DFT results

Crystal & Symmetry & Theory & Remark & Result \\
\hline
NdErO2(CN2) & P3m1 & DFT-r2SCAN & - & conduction-band effective mass 0.80 m_e \\
LuRhZn$_{4}$ & F-43m & DFT-r2SCAN & - & ΔE$_{f}$ -0.53 eV per atom \\
Cu4Zn3Ga2 & R-3m & DFT-r2SCAN & - & average Bader charge of Cu -0.24 e; average Bader charge of Zn 0.19 e; average Bader charge of Ga 0.20 e \\
C$_{5}$H$_{4}$AgF$_{3}$N$_{2}$O$_{3}$S & C2/c & DFT-HSE06 & - & calculated bandgap energy 3.09 eV \\
Zr$_{2}$TiPd & P4/mmm & DFT-r2SCAN & - & ω$_{p}$ 2.98 eV; rms band velocity at the Fermi level 2.87 ×10⁵ m/s; product of resistivity and mean free path 17.6 ×10⁻¹⁶ Ω m²; plasma frequency along the direction where it is lowest 2.91 eV; maximum plasma energy ħω_p 3.01 eV; ρλ product along the best axis 16.8 ×10⁻¹⁶ Ω m² \\
Ba$_{2}$AgZn$_{3}$Sn$_{4}$ & P-4m2 & DFT-r2SCAN & - & bandgap calculated with spin–orbit coupling (SOC) 0.00 eV \\
Cs3Pb4F12 & Im-3m & DFT-r2SCAN & - & principal component of the electric field gradient at the cesium site 3.71 ×10²¹ V/m²; EFG asymmetry parameter η at the Cs site 0.00; modulus of the cesium nuclear quadrupole coupling e²Qq/h 0.307 MHz; highest-frequency Cs NQR line 0.066 MHz; principal component of the electric field gradient at the lead site 8.07 ×10²¹ V/m²; EFG asymmetry parameter η at the Pb site 0.00 \\
TeSe & P1 & r²SCAN+rVV10 & - & electron m* at 27° relative to the a–b plane normal 0.10 m_e; conduction-band effective mass 35° off the ac-plane normal 0.17 m_e; m$_{e}$* (25° from [100]) 0.20 m_e \\
TlSbO3 & P6322 & r²SCAN+rVV10 & - & ⟨V$_{Bader}$⟩(Tl) 30.2 Å3; ⟨V$_{Bader}$⟩(Sb) 9.2 Å3; ⟨V$_{Bader}$⟩(O) 15.0 Å3 \\
KInBr4 & Pnna & r²SCAN+rVV10 & - & conduction-band effective mass 0.46 m_e \\
Cs$_{2}$Li$_{2}$PuS$_{4}$ & C2/m & r²SCAN+rVV10 & - & magnitude of the Pu spin magnetic moment with spin-orbit coupling 3.83 μB; total spin moment (SOC included) 3.86 μB per formula unit \\
Sc$_{3}$In$_{2}$Al & P4/mmm & DFT-r2SCAN & - & C11 110 GPa; C12 54.0 GPa; C13 57.5 GPa; C33 118 GPa; C44 67.9 GPa; C66 55.5 GPa \\
CsNdS$_{2}$ & P6$_{3}$/mmc & r²SCAN+rVV10 & 4f levels left out & E$_{hull}$ 0.0 meV/atom; theoretical density 4.60 g/cm^3 \\
Sc$_{5}$Co$_{2}$Bi & I4/mcm & DFT-r2SCAN & - & volume 20.7 Å³ per atom \\
RbAl(SeO4)2 & P-3m1 & DFT-r2SCAN & - & O 2p orbital occupancy per atom 5.0; band center ε_2p − E$_{VBM}$ of occupied O states -2.35 eV \\
Y$_{3}$Ir$_{2}$PdIn$_{2}$Sn & Amm2 & DFT-r2SCAN & - & ΔE$_{f}$ -0.87 eV per atom \\